[r2SCAN+rVV10] LiF(100) facet, reaction Li* + F* + C2H6(g) → Li(C2H5)* + HF(g) at a top Li atom (originally bonded to 5 F), 1.18 nm² slab cell (remark: not checked against measurements): energy of reaction for ligand uptake = 3.85 eV
[r²SCAN] the Σ37 (610)[001] symmetric tilt grain boundary in bcc Mo: radius of the largest interstitial hole, to the nearest nucleus = 2.33 angstrom
[LAK on r2SCAN geometries] InGaZnO4 with an amorphous structure, O atom (bonded to 1 In and 2 Ga; 3.40 Å from the defect) at interstitial H (charge +1; as a hydroxyl; nearest metals In at 2.3 Å, Ga at 2.4 Å, In at 2.5 Å, Ga at 2.6 Å and Ga at 2.9 Å) (remark: such values missed their lab check; a learned potential made the glass): C_Q (e²qQ/h) of ¹⁷O = 4.62 MHz
[r2SCAN-D4//ωB97X-D3(BJ)] electron-induced heterolytic cleavage S2F2 → SSF⁺ + F⁻ in the gas phase, parent molecule: disulfur difluoride (remark: not checked against measurements): thermodynamic threshold energy at 0 K = 9.20 eV
[r²SCAN] interstitial H in amorphous In-Ga-Zn-O with an In:Ga:Zn atomic ratio of 3:1:1, averaged over sites, E_F = CBM, ½H2 reference (remark: a learned potential made the glass; not checked against measurements; some of its traps are shallow in r2SCAN, and may ionise in a larger cell): defect formation energy, q = -1 = 1.08 eV
[GGA-PBEsol] a single Ni adatom on bare monoclinic HfO2(-111), unreacted with the surface (remark: the same calculation in r2SCAN+rVV10 missed its lab check; rests on an intact structure that is metastable against reacting with the surface): energy gain on adsorption of an isolated atom, E(slab) + E(free atom) − E(adatom/slab) = 2.40 eV
[HSE06 on r2SCAN+rVV10 geometries] free-standing ZrO2 slab (parent phase: polar orthorhombic Pca21, orientation: (101), cation layers: 7), polar axis ∥ c, adsorbate-free (remark: not checked against measurements; it may have no barrier to the lower form; only metastable; the k-mesh can miss a band edge): ionisation potential at the positive polar surface = 5.71 eV, IP on the negative side of the polarization = 7.27 eV, P+ surface electron affinity = 1.92 eV, electron affinity χ of the negatively poled surface = 3.49 eV, theoretical electronic band gap (counting any surface states) = 3.78 eV
[HSE06 on r2SCAN geometries] a-InGaZnO (In:Ga:Zn = 1:2:1), O atom (bonded to 1 Ga and 3 Zn; 3.31 Å from the defect) at interstitial H (charge +1; as a hydroxyl; nearest metals Zn at 2.4 Å, Ga at 2.4 Å, In at 2.4 Å, Ga at 2.8 Å and In at 2.8 Å) (remark: such values missed their lab check; a learned potential made the glass): C_Q (e²qQ/h) of ¹⁷O = -2.21 MHz
[optB86b-vdW] antiparallel heterobilayer of PtSe2 on SnS2 undergoing interlayer sliding from AbC AcB to AbC BaC, site letters run upward, cations lowercase and anions uppercase, layers constrained to equal in-plane lattice constants (remark: not checked against measurements): lattice constant a = 3.690 angstrom, change in the electrostatic potential offset (upper vacuum plateau minus lower) = -220.7 mV, switchable 2D polarization (half the absolute change in out-of-plane dipole moment per unit area) = 0.977 pC/m
[r2SCAN+rVV10] wurtzite AlN alloyed with Be and Zr at 4.17% and 4.17% of the cation sites, respectively, fully relaxed, single Al44Be2Zr2N48 SQS, single domain: e33^clamped-ion = -0.48 C/m2, internal-strain contribution to the piezoelectric constant e33 = 2.14 C/m2, clamped-ion C33 = 459 GPa
[r²SCAN] interstitially incorporated Ru in H-containing amorphous SiBCN (8% H), q = 0, mean over supercells (remark: the glass is a bond-switching model; a saddle is unconfirmed; an electronic state is unsure): Bader net charge q_B of Ru at the top of the migration barrier = 0.27 e, N↑ − N↓ at the saddle point of migration = 0.7 Bohr magnetons, Ru nearest-neighbor distance at the top of the migration barrier = 2.06 angstrom, E_strain(TS) of the amorphous host, migration = 0.81 eV
[PBE0-D3(BJ)] gaseous TiCl4(SMe2): central-atom-to-ligand Ti-Cl distance = 2.196 angstrom, central-atom-to-ligand Ti-S distance = 2.672 angstrom, intrinsic atomic orbital partial charge on the central titanium = 1.16 e, Q_Bader of the central Ti = 2.08 e
[r²SCAN] θ-alumina, H–F defect pair (H_i–F_O), charge 0, at a 3-fold site of O, C1 symmetry, atom: the defect's H, with 2 Al as neighbours: Al–H–Al bond angle = 104 deg
[a collision-limit estimate on ωB97M-V//PBE0-D3(BJ)] gas-phase reaction GeMe2F2 → GeMe2F + F (remark: not checked against measurements): upper bound on log10(k∞/s⁻¹) at 200 °C = -43.5, upper bound on log10(k∞/s⁻¹) at 300 °C = -32.8, upper bound on log10(k∞/s⁻¹) at 400 °C = -25.3
[r2SCAN+rVV10] single xenon atom on a suspended graphene membrane with one six-membered ring removed and the 6 pore-rim atoms replaced by nitrogen, at the transition state for permeation: frozen-sheet ν̃_harm of the highest guest mode = 142 cm⁻¹, 2nd highest guest harmonic frequency in the rigid-sheet approximation = 139 cm⁻¹, imaginary vibrational frequency along the pathway with the membrane atoms frozen = 105 cm⁻¹
[HSE] wz-AlN with a cation-site Ga concentration of 83.3%, fully relaxed, single Ga40Al8N48 SQS, single domain (remark: not checked against measurements): piezoelectric tensor component e33 = 0.87 C/m2, piezoelectric tensor component e31 = -0.44 C/m2, piezoelectric tensor component e15 = -0.31 C/m2, effective piezoelectric stress coefficient e31,f of a clamped film = -0.66 C/m2
[PBE0-D3(BJ)//ωB97X-D3(BJ)] removal of one chlorine atom from an isolated SiCl(NH2)2 molecule to leave Si(NH2)2 (remark: not checked against measurements): bond cleavage energy at 0 K = 2.91 eV
[GGA-PBEsol] t-ZrO2 (space group P42/nmc) with 6.25% Mo on the cation sublattice and 3.12% compensating cation vacancies per cation site, zero pressure, one Zr29Mo2O64 SQS (remark: the same calculation in r2SCAN+rVV10 missed its lab check; the tetragonal cell is distorted, and is tetragonal only on average): ⟨ε^S⟩, static relative permittivity = 42.2, lowest principal static dielectric constant at constant strain = 25.6, ε_2^S (static, ε_1^S ≤ ε_2^S ≤ ε_3^S, principal values) = 48.3, ε_max^S (static, largest principal value) = 52.8
[r2SCAN+rVV10] two-quintuple-layer α-In2Se3 slab (tetrahedral sides adjoining the van der Waals gap) during interlayer slip from AcBbA-BcCaB to AcBbA-CaAbC, with -4% biaxial strain applied, stacking notation starts at the bottom, capitals mark anions (remark: not checked against measurements): magnitude of the electrostatic potential step across a lone α-In2Se3 layer on this lattice = 1.411 V, 2D elastic coefficient C11 for an individual layer = 96.7 N/m, 2D elastic coefficient C12 for an individual layer = 43.3 N/m
[r2SCAN with semicore states] a-InGaZnO (In:Ga:Zn = 10:1:1), O atom (bonded to 3 In and 1 Ga at 1.89 to 2.33 Å), non-defective cell, melt-quench realization 3 (remark: such values missed their lab check; a learned potential made the glass): C_Q (e²qQ/h) of ¹⁷O = 3.83 MHz
[r2SCAN+rVV10] wz-Al0.75Sc0.25N with a cation-site Y concentration of 16.7%, (0001) epitaxial film, +2% biaxial strain, alloy modeled by one Al28Sc12Y8N48 SQS: effective coordination of N atoms = 3.6, average first-shell bond length of N = 1.989 angstrom
[optB88-vdW//rev-vdW-DF2] elementary step N(CH3)2* + NH3* → HN(CH3)2* + NH2* on Hf/N-terminated HfN(100) (remark: not checked against measurements; the program warned about an electronic state): ΔE_r (each adsorbed species calculated separately) = 0.01 eV
[ωB97M-V//ωB97X-D3(BJ)] gaseous BCl2(OH), name: dichloro(hydroxy)borane (remark: the ion is at best metastable): B(2p) character of the attached electron's orbital at the anion's equilibrium geometry = 34 %, B(2s) character of the attached electron's orbital at the anion's equilibrium geometry = 22 %, Cl(3p) character of the attached electron's orbital at the anion's equilibrium geometry = 17 %, O(2p) character of the attached electron's orbital at the anion's equilibrium geometry = 9 %, fraction of the relaxed anion's excess-electron orbital outside the occupied free-atom shells = 17 %, root-mean-square radius of the excess electron's orbital at the optimized anion geometry = 2.0 angstrom
[optB86b-vdW on r2SCAN geometries] zirconium carbide (ZrC) in Fm-3m, no. 225, Cu diffusion via vacancies, substitutional on the C site, paired with V_C (remark: the same calculation in r2SCAN missed its lab check): activation energy for diffusion with a frozen-in vacancy concentration = 2.94 eV
[HSE06 on r2SCAN+rVV10 geometries] polar Pca2₁ phase of ZrO2 with 6.25 cat.% Al and compensating vacancies on 1.56% of O sites, in-plane lattice fixed to the polar phase's (001) plane at -1% biaxial strain, most stable orientation of this phase, one Zr30Al2O63 special quasirandom structure (remark: not checked against measurements): energy referenced to the polar Pca21 film = 0.0 meV per formula unit
[r²SCAN] amorphous In-Ga-Zn oxide (In:Ga:Zn = 3:2:1), In atom (bonded to 6 O; 3.05 Å from the defect) at interstitial H (charge +1; as a hydroxyl; nearest metals Ga at 2.4 Å, In at 2.6 Å, Zn at 2.6 Å, Ga at 2.8 Å and In at 3.1 Å) (remark: such values missed their lab check, which had only other elements; a learned potential made the glass): QCC C_Q for In-115 = -148 MHz, quadrupole asymmetry parameter η = 0.20
[CCSD(T)//PBE0-D3(BJ)] the gas-phase reaction SiF4(NHMe2) → SiF4 + HNMe2 (remark: not checked against measurements): reaction enthalpy for bond cleavage at 298 K = 50.2 kJ mol⁻¹
[r2SCAN + a Boltzmann size-effect model] copper disulfide (CuS2) in Pnnm, no. 58, (110) single crystal, transport along [001], fully diffuse surface scattering (p = 0) (remark: not checked against measurements; its bulk resistivity comes from a calculation that missed its lab check): electrical resistivity at T = 295 K for a square cross-section interconnect line with 5 nm width = 48.8 uOhm cm, electrical resistivity at T = 295 K for a square cross-section interconnect line with 10 nm width = 36.3 uOhm cm, electrical resistivity at T = 295 K for a square cross-section interconnect line with 20 nm width = 30.1 uOhm cm
[harmonic transition-state theory on RPBE//rev-vdW-DF2] the reaction Mo(NH3)(CO)3* → Mo(NH3)(CO)2* + CO* on Mo/N-terminated β-Mo2N(001) (remark: only an estimate, as no saddle converged): lg(k_fwd/s⁻¹) at 200 °C = 10.1, lg(k_fwd/s⁻¹) at 300 °C = 10.6, lg(k_fwd/s⁻¹) at 400 °C = 11.0
[scalar-relativistic r2SCAN] S + Ta system (two neutral atoms in free space), ΔE = E_pair − ΣE_atom, lowest electronic state identified (remark: not checked against measurements; lacks spin-orbit coupling, which matters here): two-body interaction energy at 1.5 Å separation = 8.503 eV, two-body interaction energy at 1.6 Å separation = 2.603 eV, two-body interaction energy at 1.8 Å separation = -3.660 eV, two-body interaction energy at 2 Å separation = -5.753 eV
[HSE06//r2SCAN+rVV10] initially bare AlN(10-10), after adsorbing 6.5 HCl per nm², reaction HCl(g) → HCl(surface, split or whole), 0.93 nm² cell (remark: not checked against measurements): mean energy of reaction for building up this coverage from zero = -2.98 eV, average reaction energy from 4.3 per nm² to this coverage = -2.31 eV
[harmonic transition-state theory on r2SCAN+rVV10//rev-vdW-DF2] reaction Ti(N(CH3)2)Cl2* → Ti(N(CH3)2)Cl* + Cl* on Al-terminated Al3Ti(110) (remark: the same calculation in rev-vdW-DF2 missed its lab check on barriers; may include the slab's own magnetism): lg(k_fwd/s⁻¹) at 200 °C = 9.4, lg(k_fwd/s⁻¹) at 300 °C = 9.9, lg(k_fwd/s⁻¹) at 400 °C = 10.3